Calculated properties

half-Heusler HfCoBi by DFT-HSE06 → calculated band gap 1.2 eV
orthorhombic PBr3 [Pnma] by DFT-HSE06 → calculated band gap 4.0 eV
tetragonal EuClF [P4/nmm] by DFT-HSE06 → calculated band gap 3.1 eV
triclinic C13H11CuN3O2S [P-1] by DFT-HSE06 → calculated band gap 3.4 eV
Na3DyI6 [C2] by DFT-HSE06 (remark: 4f levels left out) → calculated band gap 4.3 eV
tetragonal Mg4GeSi [P4/mmm] by DFT-HSE06 → calculated band gap 0.4 eV
monoclinic NbSeCl3 [P2/c] by DFT-HSE06 → calculated band gap 1.8 eV
rhombohedral La2ZrCo9 [R-3m] by DFT-r2SCAN → calculated band gap 0.0 eV
Pb4VSb3O13 [Cm] by DFT-HSE06 → calculated band gap 0.9 eV
monoclinic RbTl3Pu2Se6 [C2/m] by r2SCAN+rVV10 → calculated band gap 0.0 eV
rhombohedral Ca2PtAl3 [R-3m] by DFT-r2SCAN → calculated band gap 0.0 eV
tetragonal CeUCu2As2O2 [P4mm] by DFT-HSE06 → calculated band gap 0.0 eV
tetragonal SrAl2Te4 [P4/nbm] by DFT-HSE06 → calculated band gap 2.2 eV
triclinic KCO2N6 [P-1] by DFT-HSE06 → calculated band gap 4.2 eV
orthorhombic Y4BiTe3 [Cmmm] by r2SCAN+rVV10 → calculated band gap 0.0 eV
Li2NpCl6 [P42/mnm] by r2SCAN+U → calculated band gap 2.3 eV
orthorhombic Fr2Ag2ZrTe4 [C222] by DFT-HSE06 → calculated band gap 2.0 eV
orthorhombic Cs2LiPO4 [Cmc2_1] by DFT-HSE06 → calculated band gap 6.3 eV
orthorhombic RbAgPuS3 [Cmcm] by DFT-HSE06 → calculated band gap 1.4 eV
pyrochlore Dy2Ti2O7 by DFT-HSE06 (remark: 4f levels left out) → calculated band gap 4.5 eV
trigonal CaPtTeO6 [P-31c] by DFT-HSE06 → calculated band gap 4.2 eV
orthorhombic Ca2Rh3As4 [Fmmm] by DFT-r2SCAN → calculated band gap 0.0 eV
triclinic C16H13N3 [P-1] by DFT-HSE06 → calculated band gap 2.7 eV
rhombohedral Cs4Pr3DyS8 [R-3m] by DFT-HSE06 (remark: 4f levels left out) → calculated band gap 3.0 eV
triclinic FrHS2O7 [P-1] by DFT-HSE06 → calculated band gap 7.2 eV
orthorhombic CsLiAc2O4 [Cmcm] by DFT-HSE06 → calculated band gap 4.4 eV
NaAgGaCl5 [C2/c] by r2SCAN+rVV10 → calculated band gap 3.6 eV
cubic NiTh6Cl15 [Im-3m] by DFT-HSE06 → calculated band gap 0.3 eV
MnRhGa2 [P4/mmm] by DFT-r2SCAN → calculated band gap 0.0 eV
orthorhombic Tl2U2Se5 [Cmce] by DFT-HSE06 → calculated band gap 1.1 eV
tetragonal Ba8As5O [I-4] by r2SCAN+rVV10 → calculated band gap 0.0 eV
rhombohedral Gd6BCl12 [R-3] by DFT-HSE06 → calculated band gap 0.4 eV